r2SCAN meta-GGA gives Al6Cu7Co (R-3m, #166) a shear modulus of 55 GPa and a tensile modulus of 146 GPa.
r2SCAN meta-GGA gives Ti4MgN5 (Immm, #71) a shear modulus of 201 GPa and a tensile modulus of 483 GPa.
r2SCAN meta-GGA predicts that AuTi15O32 (P-1) has a shear modulus of 99 GPa and a tensile modulus of 254 GPa.
r2SCAN+rVV10 predicts that PbY4Te3 (I4/mmm) has a shear modulus of 37 GPa and a tensile modulus of 92 GPa.
r2SCAN meta-GGA predicts that In3HgGe3SbO14 (R-3m, #166) has a shear modulus of 88 GPa and a tensile modulus of 232 GPa.
r2SCAN meta-GGA predicts that LaAsO4 (I41/amd, #141) has a shear modulus of 37 GPa and a tensile modulus of 100 GPa.
r2SCAN meta-GGA gives Ti4CuTe8 (P3m1, #156) a shear modulus of 19 GPa and a tensile modulus of 48 GPa.
r2SCAN meta-GGA predicts that Hg2Ag5CuPd8 (P4/mmm, #123) has a shear modulus of 38 GPa and a tensile modulus of 106 GPa.